Simulation summary

Q: What does DFT (PBEsol) give for a N-on-B substitution (N(B)) in Cr2NiB2 (P4/mbm, tetragonal) (1 of 16 replaced)?
A: The substitutional energy is 1.76 eV.

Task: estimate the DFT (PBEsol) result for a Mo-on-vanadium substitution (Mo(V)) in Ag3VTe4 (Pmn21, orthorhombic) (1 of 4 replaced).
Answer: substitutional energy 1.14 eV

Q: What does hybrid DFT (HSE06) give for Pd substituting for Ag in hcp Ag (P63/mmc) (1 in 36) (remark: doubtful)?
A: The substitutional energy is -0.32 eV.

Task: estimate the hybrid DFT (HSE06) result for a Sb-on-Bi substitution (Sb(Bi)) in Sr2Bi2O5 (P21/c, monoclinic) (1 of 8 replaced).
Answer: substitutional energy -0.70 eV

Task: estimate the PET-OMat-S (machine-learned potential) result for a Cs-on-Ba substitution (Cs(Ba)) in Ba2CaS3 (P-3m1, trigonal) (1 of 8 replaced).
Answer: substitutional energy 3.24 eV

Q: What does hybrid DFT (HSE06) give for a P-on-N substitution (P(N)) in Ti2RhN (R-3m, rhombohedral) (1 of 7 replaced)?
A: The substitutional energy is 3.29 eV.

Q: What does r2SCAN-L give for Zn substituting for Al (next to 5 Al, 8 Cu and 1 Zr) in ZrCu7Al5 (Cm) (1 in 10) (remark: doubtful: it includes the strain energy of another functional's geometry)?
A: The substitutional energy is 0.50 eV.

Q: What does hybrid DFT (HSE06) give for a H-on-O substitution (H(O)) (site 3 of 4) in Sr2GeO4 (P21/c, monoclinic) (1 of 16 replaced)?
A: The substitutional energy is 4.97 eV.

Task: estimate the hybrid DFT (HSE06) result for a Zr-on-Ti substitution (Zr(Ti)) (8-fold site) in Ti5NiSb3 (P63/mcm, hexagonal) (1 of 20 replaced).
Answer: substitutional energy 0.01 eV

Q: What does hybrid DFT (HSE06) give for a Ga-on-Zn substitution (Ga(Zn)) (12-fold site) in Zr3Zn3N (Fd-3m, cubic) (1 of 12 replaced)?
A: The substitutional energy is -0.60 eV.

Task: estimate the DFT (PBEsol) result for a C-on-P substitution (C(P)) (site 1 of 4) in ordered InP0.5As0.5 (R3m, rhombohedral) (1 of 12 replaced) (remark: doubtful: it relaxed to a cell whose proportions differ from the given one's by over 8%).
Answer: substitutional energy 3.28 eV

Q: What does r2SCAN-L give for a Lu-on-In substitution (Lu(In)) in NaCl-type InSe (1 of 16 replaced) (remark: doubtful: it includes the strain energy of another functional's geometry)?
A: The substitutional energy is -2.88 eV.